{"compound": "Ba5Y8Zn4O21", "space_group": "I4/m", "method": "r2SCAN meta-GGA", "√⟨u_c²⟩ of O at 298 K [Å]": 0.085, "r.m.s. amplitude of thermal vibration of O transverse to the c-axis at T = 298 K [Å]": 0.085}
{"compound": "barium digermanate (BaGe2O5)", "space_group": "Cmce", "method": "r2SCAN meta-GGA", "root-mean-square displacement of oxygen atoms along a at 298 K [Å]": 0.076, "u_rms(O) along b at 298 K [Å]": 0.074, "√⟨u_c²⟩ of O at 298 K [Å]": 0.081}
{"compound": "BiRh3O6", "space_group": "Cmmm", "method": "r2SCAN meta-GGA", "root-mean-square displacement of oxygen atoms along a at 298 K [Å]": 0.066, "u_rms(O) along b at 298 K [Å]": 0.067, "√⟨u_c²⟩ of O at 298 K [Å]": 0.072}
{"compound": "perovskite holmium scandate", "method": "r2SCAN meta-GGA", "root-mean-square displacement of holmium atoms along a at 298 K [Å]": 0.061, "u_rms(Ho) along b at 298 K [Å]": 0.083, "√⟨u_c²⟩ of Ho at 298 K [Å]": 0.070, "root-mean-square displacement of scandium atoms along a at 298 K [Å]": 0.061, "u_rms(Sc) along b at 298 K [Å]": 0.064, "√⟨u_c²⟩ of Sc at 298 K [Å]": 0.063}